At the DLPNO-CCSD(T)/CBS//B3LYP-D4 plus ωB97M-V/SMD solvation level, Si-C bond breaking by F⁻ in the water-solvated Si(OH)₃-CH₃ cluster model of a low-dielectric-constant organosilicate (1 further explicit water, etchant at 1 mol/L, associative path) (remark: this method missed its lab check; the change with temperature is unreliable; B3LYP-D4 and ωB97M-V disagree, so the saddle may be misplaced; with so few waters the barrier may be far off) shows a per-bond log10 TST rate (rate in s⁻¹) for 1 M etchant at T = 80 °C of -7.0.
At the HSE06 ΔSCF on r2SCAN+rVV10 geometries level, a surface Si atom (bonded to 3 N, and to N of the adsorbate; 0.2 Å below the adsorbate-free surface's top heavy atom; Si-N 1.73 to 1.76 Å, Si-adsorbate N 1.85 Å) beside intact adsorbed Ta(NMe2)5 on clean (0001) surface of β-Si₃N₄ (coverage 0.67 per nm²) (remark: its lab check passed, but had no case like this; the surface is metastable, as it has a lower form; at best metastable, as a reacted form is lower) shows a Si 2p3/2 binding energy (referenced to the vacuum level of the adsorbate-free surface, calibrated to one measured line) of 107.45 eV and a Si 2p3/2 core-level shift with respect to the substrate line of 0.63 eV.
According to HSE06, an oxygen interstitial (Oᵢ) in β-gallia (No. 12) (net spin 1 μB at charge +1 and 0 μB at charge 0) (remark: such energies were too low in their lab check) has a vertical emission energy for radiative capture of an electron by the defect in charge state +1 of 0.99 eV and a vertical optical transition energy for electron ionization at q = 0 of 4.21 eV.
According to r2SCAN ΔSCF on r2SCAN+rVV10 geometries, a surface Hf atom (bonded to 7 O, and to O of the adsorbate; 4.6 Å below the adsorbate-free surface's top heavy atom) beside reacted HCOOH (split into CHO2 (on Hf) and H (on O)) on amorphous HfO2 with 6.7 F per nm² (coverage 0.84 per nm²) (remark: its lab check passed, but had no case like this; one small patch, and a learned potential made the glass; the surface is metastable, as it has a lower form; its calibration, in a metal, may not carry over; other products may be lower; less sure for a transition metal in a compound) has a Hf 4f7/2 binding energy (referenced to the vacuum level of the adsorbate-free surface, calibrated to one measured line) of 21.73 eV.
According to transition-state theory on rev-vdW-DF2//r2SCAN+rVV10, the reaction O-H* + O-Ge(OH)3* → (O)2Ge(OH)2* + H2O (condensation; following O-H* + GeCl4 → O-GeCl3* + HCl and then O-GeCl3* + H2O → O-GeCl2(OH)* + HCl and then O-GeCl2(OH)* + H2O → O-GeCl(OH)2* + HCl and then O-GeCl(OH)2* + H2O → O-Ge(OH)3* + HCl; the grafted Ge is bonded to one O of the surface) on non-crystalline SiO₂ bearing 4.1 surface OH groups per nm² (1.45 nm² cell) (remark: not checked against measurements; one patch of a glass that a learned potential made) has a barrier-crossing rate constant at 100 °C expressed as log10(k/s⁻¹) of 4.4, a barrier-crossing rate constant at 200 °C expressed as log10(k/s⁻¹) of 5.9, a barrier-crossing rate constant at 300 °C expressed as log10(k/s⁻¹) of 6.9 and a barrier-crossing rate constant at 400 °C expressed as log10(k/s⁻¹) of 7.6.
At the r2SCAN level, S migration by the vacancy mechanism in MgO (Fm-3m) (path: the lowest for long-range travel, on O's site, paired with a vacancy of O, charge +2) (remark: not checked against measurements) shows an activation energy for migration under hydrostatic strain, volume change -1.5% of 2.591 eV, an activation energy for migration under hydrostatic strain, volume change +1.5% of 2.390 eV, a migration energy at -2% biaxial strain in the (001) plane for the most favorable orientation of 2.675 eV, a migration energy at +2% biaxial strain in the (001) plane for the most favorable orientation of 2.309 eV, a migration energy at -1% strain under uniaxial stress along [110], most favorable orientation of 2.486 eV and a migration energy at +1% strain under uniaxial stress along [110], most favorable orientation of 2.379 eV.
At the optB88-vdW//rev-vdW-DF2 level, the reaction Al(dmap)Cl2* → Al(dmap)Cl* + Cl* on Al-terminated Ni2Al3(10-11) (dmap: 1-dimethylamino-2-propoxide) (remark: the same calculation in rev-vdW-DF2 missed its lab check) shows an activation barrier relative to the adsorbed reactant of 0.07 eV and a transition-state energy relative to the gas-phase reactant of -2.12 eV.
At the HSE06 on r2SCAN geometries level, a knocked-on silicon atom in cubic ordered Si₀.₅Ge₀.₅ (No. 216) (bonded to 4 Ge, 144-atom cell at 0 K, kicked along [-1 0.15 0.55], 46° from pointing at a bonded neighbour, on a line that passes 1.1 Å from the Ge atom 4.5 Å ahead, one trajectory after a recoil of 29.7 eV) (remark: not checked against measurements) shows a trajectory maximum of E_pot − E_pot(perfect crystal) of 24.23 eV.
According to r2SCAN+rVV10, a loss peak (mostly the antisymmetric C-H stretch of CH3 bonded to C) in the infrared difference spectrum (after less before, reacting groups only, field normal to the surface, 20 cm-1 line width) of the step O-H* + O-SiH2(NEt2)* → (O)2SiH2* + HNEt2 (earlier: SiH2(NEt2)2 binds at O-H and loses NEt2 as HNEt2) on amorphous InGaZnO₄ surface carrying 6.9 × 10¹⁴ OH/cm² (1.2 nm² cell) (remark: such values missed their lab check in r2SCAN+rVV10; one small patch, and a learned potential made the glass; the product may have lower forms) has a harmonic vibrational wavenumber ν̃ of 3094 cm-1.
At the harmonic transition-state theory on rev-vdW-DF2 level, the reaction Ti(NH2)CpCl3* → Ti(HCl)Cp(NH)Cl2* on N/Ti-terminated TiN(100) (remark: this method missed its lab check on barriers; a bond is so stretched that an adsorbate may be little more than its pieces; no saddle, and the path may rise further) shows a log10(k_−1/s⁻¹), reverse step, T = 300 °C of 6.8.
At the PBE0-D3(BJ)//ωB97X-D3(BJ) level, gaseous WOCl4(NCMe) (name: (acetonitrile)tetrachlorooxotungsten) (remark: not checked against measurements; the ion may have a lower form) shows an EA (adiabatic, anion made up of loosely associated fragments) of 3.34 eV.
According to HSE06, scandium incorporated on the hafnium sublattice complexed with scandium incorporated on the hafnium sublattice (ScHf–ScHf) in ordered Hf₀.₅Zr₀.₅O₂ (No. 7) (polar orthorhombic phase, Hf and Zr in alternate (001) planes, charge -1, spin 1/2, about C1 symmetry, nucleus: Hf with 7 O at 2.03 to 2.28 Å, 4.67 Å from the atom with the most spin) (remark: this charge is never the stable one) has a Voronoi spin population of the atom of 0.001 electrons and a l = 1 component of the spin population in the atom's PAW sphere of 0.001 electrons.
According to HSE06, substitutional germanium complexed with a single vacancy (GeC–VC) in diamond (carbon) (charge -1, spin 1/2, about C2h symmetry, nucleus: C with 4 C at 1.53 to 1.55 Å, 2.44 Å from the atom with the most spin, mean of 4 alike) has a ¹³C hyperfine A-tensor eigenvalue closest to zero of 5.21 MHz, a ¹³C hyperfine principal value A_2 (intermediate in magnitude) of 5.30 MHz, a ¹³C hyperfine principal value A_zz (largest in magnitude) of 10.7 MHz and a core-polarization contribution to the ¹³C isotropic hyperfine coupling constant of -1.70 MHz.
At the B3LYP-D4/C-PCM level, the first transition state in the aqueous acid hydrolysis of the Si-O bond of Si(OSiH₃)(OH)₂-OH (a cluster model of SiO₂) with H₃O⁺ (3 further explicit waters, etchant at 1 mol/L, associative path; at this point: Si-O forms and H transfer) shows an internuclear distance of the scissile Si–O bond to the leaving group of 1.770 Å, an imaginary frequency magnitude of 469 cm-1, an incipient Si–O bond length of 1.980 Å and an angle between the incoming and leaving groups at the reaction center of 177 degrees.
According to PBEsol ΔSCF on HSE06 geometries, an As atom (bonded to 1 Si at 2.42 Å and 3 In at 2.67 to 2.74 Å; bonded to the added Si; 1.9 Å into the InAs from the interface) at an In dangling bond (backed by two As and one O) with Si in place of the In (charge +1; spin moment 1 μB; 0.1 Å into the InAs from the interface) in a stack of HfO2 on In-terminated InAs(001) (remark: atoms' shifts narrowly missed their lab check; one small model of the interface; the mean of any spin-split line) has a XPS binding-energy shift of As 3d from the same atom's defect-free value of 0.16 eV.
At the r2SCAN molecular dynamics level, a knocked-on nitrogen atom in Si₂N₂O (disilicon dinitride oxide) (sinoite structure, axes c < b < a, bonded to 3 Si, 200-atom cell at 0 K, kicked about 3° off [-100], 76° from pointing at a bonded neighbour, on a line that passes 0.2 Å from the N atom 3.9 Å ahead) shows a maximum PKA displacement at a recoil energy of 11.9 eV of 1.63 Å, a maximum PKA displacement at a recoil energy of 14.3 eV of 1.91 Å, a maximum PKA displacement at a recoil energy of 17.2 eV of 2.72 Å, a maximum PKA displacement at a recoil energy of 18.8 eV of 3.02 Å and a maximum PKA displacement at a recoil energy of 20.6 eV of 3.15 Å.
According to rev-vdW-DF2, a 4-atom W cluster on the bare m-ZrO₂(1̄11) surface (lowest form found, unreacted with the surface) (remark: the same calculation in r2SCAN+rVV10 missed its lab check; rests on an intact structure that is metastable against reacting with the surface) has an energy gain per atom on clustering of isolated adatoms (positive if clustering is favorable) of 2.62 eV, a detachment energy of one atom to an isolated adatom of 3.94 eV and an energy required to break up into separate 2- and 2-atom clusters on the surface of 4.27 eV.
At the r2SCAN level, Al,H-codoped polar orthorhombic ZrO₂ (Pca2₁) with Al on 6.25% of cation sites and H on 3.12% of anion sites (stress-free, one quasi-random Zr30Al2O62H2 cell, uniform polarization reversal with oxygen crossing the cation planes, through Pbcm) (remark: the same calculation in r2SCAN+rVV10 missed its lab check; real films switch at far lower fields) shows an intrinsic coercive field from the maximum slope of the switching path, forward of 14.9 MV/cm and an intrinsic coercive field from the maximum slope of the switching path, backward of 15.5 MV/cm.
At the r2SCAN level, an O atom (bonded to 4 Zn; 2.61 Å from the defect) at an O vacancy with one H 2.4 Å away (charge -1; as H on metal; the missing O was bonded to 1 In and 3 Zn; the metals nearest to the vacant site are In at 1.7 Å, Zn at 1.8 Å, Zn at 2.0 Å, Zn at 2.3 Å and In at 3.3 Å) in a-In-Zn-O (cation ratio In:Zn = 1:3) (remark: such values missed their lab check; a learned potential made the glass; it may ionize in a larger cell; metals trap two of the electrons, and in HSE06 such forms are almost never as stable as charge +1) shows a ¹⁷O quadrupolar coupling constant C_Q of -1.94 MHz and a η_Q of 0.83.
According to r2SCAN, O_i near the m-HfO₂(001)/a-SiO₂ interface (0.3 Å into the monoclinic HfO2 from interface 2, bonded to 2 O at charge +2, bonded to 2 Hf + 1 Si at charge -2) (remark: one site in one model; the defect moves or rebonds away from this site; its depth differs with its charge; the same calculation in HSE06 missed its lab check) has a thermodynamic transition level ε(+1/0) referenced to the valence band maximum of monoclinic HfO₂ of 1.10 eV.
At the ωB97X-D3(BJ) level, the gas-phase abstraction Ru(cymene)(tmm) + F → Ru(cyclo[C(C(CH3)2)CHCHC(CH3)CHCH])(tmm) + HF (cymene: p-cymene, tmm: trimethylenemethane) shows an entropy change from separated reactants to the transition state on the doublet potential energy surface at 298 K and 1 bar of -127.5 J/(mol K) and a zero-point energy correction to the activation enthalpy from separated reactants (doublet pathway) of -11.5 kJ/mol.
At the LAK ΔSCF on r2SCAN geometries level, an O atom (neighbours Ga at 1.84 Å (which has 4 O), Zn at 1.88 Å (4 O), Zn at 1.91 Å (4 O)) in amorphous Ga-Zn oxide (Ga:Zn = 1:5) (defect-free, quenched sample 4) (remark: not checked against measurements; a learned potential made the glass) shows an O 1s XPS binding energy shift vs. the mean over O atoms in the defect-free film of 0.07 eV.
According to r2SCAN, an In atom (neighbours O at 2.14, 2.17, 2.23, 2.31 and 2.34 Å; H at 1.81 Å; nearest metal Zn at 2.75 Å; 1.81 Å from the defect) at interstitial H (charge -1; as H on metal; nearest metals In at 1.8 Å, Zn at 1.8 Å, Zn at 2.8 Å, Zn at 2.9 Å and Zn at 3.0 Å) in a-In-Zn-O (cation ratio In:Zn = 1:5) (remark: not checked against measurements; a learned potential made the glass; usually not the lowest form at this charge; without the cell's charged background, about 0.2 eV higher per unit of positive charge; with the core hole its sign may differ) has an initial-state contribution to the In 1s binding energy shift from the average over In atoms in the defect-free film of -0.23 eV and an initial-state ΔBE(In 1s) vs. the same atom without the defect of -0.62 eV.
According to r2SCAN+rVV10//rev-vdW-DF2, the reaction SiH3N(CH3)2* → N(CH3)2* + SiH3* on Si-terminated IrSi(011) (axes b < a < c) precovered with 7.6 Si per nm² (1.57 nm² cell) (remark: the same calculation in rev-vdW-DF2 missed its lab check on clean surfaces' barriers; the clean surface's value is doubtful) has a ΔE_TS relative to the clean surface (gas-phase reference for both) of 0.87 eV.
At the harmonic transition-state theory on RPBE//rev-vdW-DF2 level, the elementary step N₂H₄* → NH₂NH* + H* on NH-covered Ir(211) with 9.1 preadsorbed NH per nm² (1.09 nm² cell) (remark: the layer rearranges into a higher form than its reference, and a lower one may exist; any barrier to entering the layer is left out) shows a log10(s_r) at 300 °C, with s_r the reactive sticking coefficient without blocking by the layer of -11.6.
At the r2SCAN level, a free-standing wire, 0.47 nm across and running along [100], of cubic PtAl₂ (platinum dialuminide) (No. 225) (6 atoms per repeat, as Al4Pt2) (remark: this method missed its lab check on elements' work functions) shows a work function of 4.37 eV.
At the DD-PBE0 on HSE06 geometries level, hafnium incorporated on the aluminum sublattice complexed with lanthanum incorporated on the aluminum sublattice (HfAl–LaAl) in sapphire (aluminium oxide) (charge +2, spin 1/2, about C1 symmetry, nucleus: Al with 6 O at 1.77 to 2.23 Å, 2.23 Å from the atom with the most spin) shows a ²⁷Al quadrupolar coupling constant of -8.28 MHz and a Voronoi spin population of the atom of -0.007 electrons.
At the r2SCAN+rVV10 level, one Pb adatom on free-standing monolayer 1H-MoS₂ with one Mo replaced by Nb (at the transition state for passing through) shows a distance of closest approach between Pb and Nb atoms of 2.98 Å and a sheet deformation energy of 7.91 eV.
At the r2SCAN+rVV10 level, a bilayer of α-In2Se3-type Al2Se3 (fourfold side down) on α-In2Se3-type Al2Se3 (fourfold side up) in AcBbA CbBaC stacking (sites lettered from the bottom, anions in capitals) (remark: not checked against measurements) shows an E_v relative to the top-surface vacuum level (maximum at k = 0.24 × ΓM from Γ) of -6.853 eV, a projected weight of the highest-energy valence band state on layer 1 from the bottom of 50 %, a projected weight of the highest-energy valence band state on layer 2 from the bottom of 50 %, a CBM energy at the M point referenced to the top-surface vacuum level of -4.940 eV, a CBM weight on layer 1 from the bottom of 50 % and a CBM weight on layer 2 from the bottom of 50 %.
According to DD-RSH-CAM, platinum incorporated on the germanium sublattice (PtGe) in triclinic ordered GeSe₀.₇₅S₀.₂₅ (No. 2) (an ordered alloy, on the 2i site with 1 S + 2 Se neighbours at a mean 2.53 Å) (remark: a charge may not be stable) has a highest stable charge q of 1 e.
According to transition-state theory with Eckart tunneling on PBE0-D3(BJ)//ωB97X-D3(BJ), the gas-phase abstraction W((CH3)3CN)2(N(CH3)2)2 + H → W(CH3C(CH2)(CH3)N)((CH3)3CN)(N(CH3)2)2 + H2 (remark: not checked against measurements) has a base-10 logarithm of the limiting high-pressure rate constant k_∞ in cm³ molecule⁻¹ s⁻¹ at 100 °C of -14.0, a base-10 logarithm of the limiting high-pressure rate constant k_∞ in cm³ molecule⁻¹ s⁻¹ at 200 °C of -13.2, a base-10 logarithm of the limiting high-pressure rate constant k_∞ in cm³ molecule⁻¹ s⁻¹ at 300 °C of -12.6 and a base-10 logarithm of the limiting high-pressure rate constant k_∞ in cm³ molecule⁻¹ s⁻¹ at 400 °C of -12.2.
According to LAK on r2SCAN geometries, the P-4m2 phase of InAlP₂ with zinc substituted for 3.12% of its indium atoms (3.4×10²⁰ dopants per cm³) (ordered alloy, periodic array of neutral dopants, at the undoped r2SCAN lattice, no spin-orbit coupling) (remark: not checked against measurements) has a distance of E_F below the VB edge of 0.131 eV and a Fermi level position below the conduction band minimum of 2.438 eV.